Calculated properties

* tetragonal palladium aluminum silicide (PdAl4Si) in P4/mmm: r2SCAN+rVV10 average DOS within approximately ±0.2 eV of the Fermi level 0.294 states/eV per atom
* orthorhombic Sn2GePb5 in Cmm2: HSE06 average DOS within approximately ±0.2 eV of the Fermi level 0.146 states/eV per atom
* MgNiSb in F-43m, on the lattice of InNiSb: r2SCAN average DOS within approximately ±0.2 eV of the Fermi level 0.527 states/eV per atom, mean Fermi velocity ⟨v_F⟩ 6.296 10⁵ m/s, max. atomic spin moment m_s 0.000 Bohr magnetons, ħω_p (directional average) 5.461 eV, direction-averaged resistivity scaling figure of merit (ρ_0λ) 11.18 10⁻¹⁶ Ω m²
* hexagonal La3RhAl3Sn2 intermetallic in P-62m: r2SCAN+D3(BJ) average DOS within approximately ±0.2 eV of the Fermi level 0.355 states/eV per atom
* hexagonal YAgAl intermetallic in P-62m, in the unit cell of YCuAl: HSE06 average DOS within approximately ±0.2 eV of the Fermi level 0.325 states/eV per atom
* orthorhombic Ti5Pd intermetallic in Cmmm: HSE03 average DOS within approximately ±0.2 eV of the Fermi level 0.951 states/eV per atom
* tetragonal niobium vanadium silicide (NbVSi) in P4/nmm: LDA average DOS within approximately ±0.2 eV of the Fermi level 0.541 states/eV per atom
* RuRhPt2 in P4/mmm: BEEF-vdW average DOS within approximately ±0.2 eV of the Fermi level 1.703 states/eV per atom, mean Fermi velocity ⟨v_F⟩ 3.227 10⁵ m/s, Hill-averaged shear modulus G_H 117.4 GPa, modulus of elasticity (Hill average) 303.2 GPa, elastic modulus C11 366.4 GPa, elastic modulus C12 171.0 GPa
* trigonal zinc lanthanum nickel arsenide (ZnLaNi2As2) in P-3m1: HSE06 average DOS within approximately ±0.2 eV of the Fermi level 0.421 states/eV per atom
* tetragonal calcium silver copper silicide (CaAgCuSi2) in I-4m2, 6 GPa: AM05 average DOS within approximately ±0.2 eV of the Fermi level 0.266 states/eV per atom
* rhombohedral Rh2PtNiAl4 intermetallic in R-3m, strained +4.5% in shear between [1-100] and [0001]: r2SCAN average DOS within approximately ±0.2 eV of the Fermi level 0.467 states/eV per atom, strain-induced change in total energy 0.583 meV per atom, σ_shear 0.618 GPa
* Co2Fe3 in C2/m, +1.2% biaxial strain in the (001) plane: N12 average DOS within approximately ±0.2 eV of the Fermi level 0.888 states/eV per atom, spin polarization around the Fermi energy -64.26 %, max. atomic spin moment m_s 2.510 Bohr magnetons, strain-induced change in total energy 3.202 meV per atom, mean in-plane normal stress in the tension-positive convention 4.333 GPa
* cubic TiCoNiAl intermetallic in F-43m: HSE06 average DOS within approximately ±0.2 eV of the Fermi level 0.140 states/eV per atom, spin polarization around the Fermi energy 100 %, max. atomic spin moment m_s 1.625 Bohr magnetons
* YGe2 in I4/mmm: HSE03 average DOS within approximately ±0.2 eV of the Fermi level 0.308 states/eV per atom, mean Fermi velocity ⟨v_F⟩ 8.869 10⁵ m/s
* Zr2ZnSi in P4/mmm: PBEsol average DOS within approximately ±0.2 eV of the Fermi level 0.777 states/eV per atom, mean Fermi velocity ⟨v_F⟩ 4.102 10⁵ m/s, elastic modulus C11 160.0 GPa, elastic modulus C12 102.7 GPa, elastic modulus C13 92.77 GPa, elastic modulus C33 168.4 GPa
* rhombohedral Ca2RhAl3 intermetallic in R-3m: PBEsol average DOS within approximately ±0.2 eV of the Fermi level 0.503 states/eV per atom, Hill-averaged shear modulus G_H 51.66 GPa, modulus of elasticity (Hill average) 127.5 GPa, elastic modulus C11 143.0 GPa, elastic modulus C12 42.52 GPa, elastic modulus C13 47.89 GPa
* cubic Hf3RuCN3 in Pm-3m: HSE06 average DOS within approximately ±0.2 eV of the Fermi level 0.173 states/eV per atom
* rhombohedral Mg4Zn2In intermetallic in R-3m, in the unit cell of Mg4Au2In: r2SCAN+SOC average DOS within approximately ±0.2 eV of the Fermi level 0.352 states/eV per atom
* HfV5Sn2 in P-4m2: HSE06 average DOS within approximately ±0.2 eV of the Fermi level 0.783 states/eV per atom
* orthorhombic La2PtZn intermetallic in Amm2: LDA (VWN) average DOS within approximately ±0.2 eV of the Fermi level 0.973 states/eV per atom, mean Fermi velocity ⟨v_F⟩ 2.625 10⁵ m/s
* tetragonal Sc2PtAg intermetallic in P4/mmm, in the unit cell of Sc2NiAg: r2SCAN+SOC average DOS within approximately ±0.2 eV of the Fermi level 0.620 states/eV per atom
* orthorhombic Y4AgAl3 intermetallic in Pmmm: LDA average DOS within approximately ±0.2 eV of the Fermi level 0.644 states/eV per atom
* Ga2Al2N3P in P3m1, +1.6% uniaxial strain along [1-100]: PBEsol average DOS within approximately ±0.2 eV of the Fermi level 0.067 states/eV per atom, strain-induced change in total energy 1.875 meV per atom, uniaxial stress (tension positive) 3.195 GPa
* rock-salt InP in Fm-3m: PBEsol average DOS within approximately ±0.2 eV of the Fermi level 0.526 states/eV per atom, mean Fermi velocity ⟨v_F⟩ 7.543 10⁵ m/s